Computed values

We ran r²SCAN+rVV10 on C₆H₄N₂O₂S₃ (space group P2₁/c) and found that its average QTAIM charge of C is 0.17 e, its average QTAIM charge of H is 0.14 e, its average QTAIM charge of O is -1.37 e, its average QTAIM charge of N is -1.25 e and its average QTAIM charge of S is 1.21 e.

When Pt₉Ca₃GeB₂ (space group P3̄m1) is calculated with r²SCAN, the average QTAIM charge of Ca is 1.44 e, the average QTAIM charge of Pt is -0.60 e, the average QTAIM charge of Ge is 0.48 e and the average QTAIM charge of B is 0.28 e.

When AuSCl (space group P1̄) is calculated with r²SCAN+rVV10, the average QTAIM charge of Au is 0.45 e, the average QTAIM charge of S is -0.05 e and the average QTAIM charge of Cl is -0.40 e.

When InCu₄Y₅ (space group P4/mmm) is calculated with r²SCAN, the average QTAIM charge of Y is 1.50 e, the average QTAIM charge of Cu is -1.53 e and the average QTAIM charge of In is -1.35 e.

We ran r²SCAN on PdCo₂Zr₂ (space group P4/mbm) and found that its average QTAIM charge of Zr is 1.52 e, its average QTAIM charge of Co is -1.01 e and its average QTAIM charge of Pd is -1.04 e.

We ran r²SCAN+rVV10 on LuNaCs₂As₂ (space group Ibam) and found that its average QTAIM charge of Cs is 0.69 e, its average QTAIM charge of Na is 0.80 e, its average QTAIM charge of Lu is 1.65 e and its average QTAIM charge of As is -1.91 e.

We ran r²SCAN on ordered Cs₀.₅Rb₀.₅Au (space group Amm2) and found that its average QTAIM charge of Cs is 0.73 e, its average QTAIM charge of Rb is 0.78 e and its average QTAIM charge of Au is -0.75 e.

When AgRh₂La₄ (space group Cc) is calculated with r²SCAN, the average QTAIM charge of La is 1.18 e, the average QTAIM charge of Rh is -1.77 e and the average QTAIM charge of Ag is -1.19 e.

We ran r²SCAN on IrRu₂W (space group Ama2) and found that its average QTAIM charge of W is 1.07 e, its average QTAIM charge of Ru is -0.19 e and its average QTAIM charge of Ir is -0.68 e.

When C18H12N2O6 (space group P-1) is calculated with r²SCAN+rVV10, the average QTAIM charge of C is 0.14 e, the average QTAIM charge of H is 0.11 e, the average QTAIM charge of O is -0.74 e and the average QTAIM charge of N is 0.33 e.

We ran r²SCAN+rVV10 on SnHg₃Te₂F₆ (space group P3̄m1) and found that its average QTAIM charge of Hg is 0.41 e, its average QTAIM charge of Sn is 2.83 e, its average QTAIM charge of Te is 0.30 e and its average QTAIM charge of F is -0.77 e.

When ordered Pd₂Sn₀.₅Si₀.₅ (space group Pnma) is calculated with r²SCAN, the average QTAIM charge of Pd is -0.38 e, the average QTAIM charge of Sn is 0.69 e and the average QTAIM charge of Si is 0.84 e.

When Rb₃SF (space group P4/mbm) is calculated with r²SCAN+rVV10, the average QTAIM charge of Rb is 0.81 e, the average QTAIM charge of S is -1.55 e and the average QTAIM charge of F is -0.88 e.

When Al₈Fe₂Eu (space group Pbam) is calculated with r²SCAN, the average QTAIM charge of Eu is 1.14 e, the average QTAIM charge of Fe is -4.05 e and the average QTAIM charge of Al is 0.87 e.

When Cu₂LaSrSi₂ (space group P3̄m1) is calculated with r²SCAN, the average QTAIM charge of Sr is 1.39 e, the average QTAIM charge of La is 1.57 e, the average QTAIM charge of Cu is -0.53 e and the average QTAIM charge of Si is -0.95 e.

We ran r²SCAN on Y7Ru6Sn23 (space group P-3m1) and found that its average QTAIM charge of Y is 1.61 e, its average QTAIM charge of Ru is -1.06 e and its average QTAIM charge of Sn is -0.21 e.

When MoMn₂Ba₃O₉ (space group P3̄m1) is calculated with r²SCAN+U, the average QTAIM charge of Ba is 1.59 e, the average QTAIM charge of Mn is 1.79 e, the average QTAIM charge of Mo is 2.85 e and the average QTAIM charge of O is -1.24 e.

When VNb₂Ti₂B₆ (space group Cmmm) is calculated with r²SCAN, the average QTAIM charge of Ti is 1.40 e, the average QTAIM charge of Nb is 0.92 e, the average QTAIM charge of V is 1.30 e and the average QTAIM charge of B is -0.99 e.

When Au₂Se₃O₁₀ (space group Cmc2₁) is calculated with r²SCAN+rVV10, the average QTAIM charge of Au is 1.33 e, the average QTAIM charge of Se is 2.37 e and the average QTAIM charge of O is -0.98 e.

When Tb2Fe12P7 (space group Pm) is calculated with r²SCAN, the average QTAIM charge of Tb is 1.55 e, the average QTAIM charge of Fe is 0.39 e and the average QTAIM charge of P is -1.11 e.

We ran r²SCAN on Ga₃In₈Sr₃ (space group Immm) and found that its average QTAIM charge of Sr is 1.35 e, its average QTAIM charge of In is -0.37 e and its average QTAIM charge of Ga is -0.36 e.

When AuPdVTa (space group P4mm) is calculated with r²SCAN, the average QTAIM charge of Ta is 0.81 e, the average QTAIM charge of V is 0.80 e, the average QTAIM charge of Pd is -0.72 e and the average QTAIM charge of Au is -0.89 e.

When Al₂NiY₃ (space group Pnma) is calculated with r²SCAN, the average QTAIM charge of Y is 1.46 e, the average QTAIM charge of Ni is -2.04 e and the average QTAIM charge of Al is -1.17 e.

When Cu₄RhNi₄ (space group I4/mmm) is calculated with r²SCAN, the average QTAIM charge of Ni is 0.03 e, the average QTAIM charge of Rh is -0.33 e and the average QTAIM charge of Cu is 0.05 e.